Simulation summary

Within ωB97M-V/C-PCM//B3LYP-D4, the HF$_{2}$⁻-induced splitting of the Ge–O bond in a water-solvated germanium silicate cluster (GeF$_{3}$-OSi(OH)$_{3}$) (3 further explicit waters, etchant at 1 mol/L, associative path) (remark: this method missed its lab check) is found to have an overall free-energy barrier ΔG‡ (25 °C, largest climb from the reactants or any earlier minimum) of 34.2 kJ mol⁻¹ and a decadic logarithm of the Eyring–Polanyi rate per bond in s⁻¹ at 25 °C with etchant at 1 mol dm⁻³ of 6.8.